C8H20N14Ni in P-1 was studied in r2SCAN+rVV10, where its closest N–H contact distance equals 1.02 Å, its closest C–H contact distance equals 1.09 Å, its shortest N–N distance equals 1.27 Å, its closest C–N contact distance equals 1.34 Å and its closest Ni–N contact distance equals 2.10 Å. MgMnO(PO₄) in Cc, #9 was studied in r2SCAN+U shifted to the HSE06 gap, where its n∞ equals 1.81, its high-frequency dielectric constant equals 3.29, its refractive index n (λ = 589 nm) equals 1.86, its double refraction at long wavelengths equals 0.225, its birefringence value (Δn) at λ = 589 nm equals 0.275 and its Abbe value equals 23. Within r2SCAN meta-GGA, La2PtIn3 in P63/mmc is found to have a magnitude of e²qQ/h at the In site of 180 MHz and a maximum indium nuclear quadrupole resonance (NQR) frequency of 28.3 MHz. BaPbI₄ in C2/m, #12 was studied in r2SCAN+rVV10, where its hole eff. mass (14° from a) equals 3.8 mₑ and its hole mass mh (⊥ to that direction) equals 1.0 mₑ. CsNaU2O7 in P4/mmm was studied in r2SCAN meta-GGA, where its energy separation between the two highest valence bands equals 0.21 eV. Within r2SCAN meta-GGA, Ra₂Mg(BO₃)₂ in R3̄m, #166 is found to have an E_hull of 0.0 meV atom⁻¹, a cohesion energy of 6.03 eV per atom, a ρ of 6.78 g/cm^3 and a ΔEf with SOC of -2.928 eV per atom. Within r2SCAN+rVV10, K₂Na₂NpS₄ in C2/m, #12 is found to have a mean atoms-in-molecules (AIM) charge on K of 0.81 e, a mean atoms-in-molecules (AIM) charge on Na of 0.83 e, a mean atoms-in-molecules (AIM) charge on Np of 2.07 e and a mean atoms-in-molecules (AIM) charge on S of -1.34 e. Within r2SCAN meta-GGA, Ba3Ag3Zn in C2/m is found to have an EFG Vzz (Zn) of 4.95 ×10²¹ V/m², an asymmetry parameter η of the Zn EFG tensor of 0.05, a magnitude of e²qQ/h at the Zn site of 14.6 MHz and a maximum zinc nuclear quadrupole resonance (NQR) frequency of 4.38 MHz. Rb3MoF7 in Cm was studied in r2SCAN+U, where its magnetisation μ0M equals 0.12 T. Within r2SCAN meta-GGA, Ag₇Ga₅ in C2/m, #12 is found to have a color coordinate L* of 89, a CIELAB a* (+ red, − green) of 0.00, a CIELAB yellow-blue coordinate b* of 0.00 and a CIELAB chroma of 0.00. Within r2SCAN meta-GGA, Rh3AuZn4 in Pmmm is found to have a modulus of elasticity in shear of 73.2 GPa, a tensile modulus of 193 GPa, a Poisson ratio (ν) of 0.32, a ρ of 11.6 g/cm^3, a B of 181 GPa and an A^U of 0.74. Within r2SCAN meta-GGA, Ca₂InGe in Amm2, #38 is found to have a PDOS(EF) of calcium 3d orbitals per eV per atom of Ca of 0.19, a PDOS(EF) of indium 5s orbitals per eV per atom of In of 0.012, a PDOS(EF) of indium 5p orbitals per eV per atom of In of 0.31, a PDOS(EF) of germanium 4s orbitals per eV per atom of Ge of 0.002 and a PDOS(EF) of germanium 4p orbitals per eV per atom of Ge of 0.16.